Calculated properties

## monoclinic ordered TiTe0.5Se2.5 [Pm, No. 6]
r2SCAN+D3(BJ) results
mean distance from Se to its 3 nearest neighbours: 2.594 Å
mean distance from Te to its 3 nearest neighbours: 2.758 Å

## triclinic In4S2Se3Te [P1, No. 1]
r2SCAN results
mean distance from Se to its 3 nearest neighbours: 2.648 Å

## monoclinic Al2MgSSe3 [Cm, No. 8]
r2SCAN results
mean distance from Se to its 3 nearest neighbours: 2.459 Å
mean distance from S to its 3 nearest neighbours: 2.341 Å

## monoclinic Rb2ScSe4Y [P2/m, No. 10]
HSE06 results
mean distance from Se to its 3 nearest neighbours: 2.820 Å

## monoclinic HfS5SeZr2 [Cm, No. 8]
r2SCAN+D3(BJ) results
mean distance from Se to its 3 nearest neighbours: 2.681 Å
mean distance from S to its 3 nearest neighbours: 2.555 Å

## monoclinic ordered GaTe0.25Se0.75 [Pm, No. 6]
rVV10 results
mean distance from Se to its 3 nearest neighbours: 2.534 Å
mean distance from Te to its 3 nearest neighbours: 2.673 Å

## monoclinic HfSe6TiZr [Cm, No. 8]
r2SCAN+D3(BJ) results
mean distance from Se to its 3 nearest neighbours: 2.637 Å